Ba<sub>2</sub>Ta<sub>3</sub>O<sub>9</sub> (P-3m1, No. 164) by DFT-r2SCAN => volume per atom 14.0 Å3/atom